Computed values

r²SCAN run on LaNi4B (space group P6/mmm), (10-12) surface, no spin finished: workfunction = 3.7 eV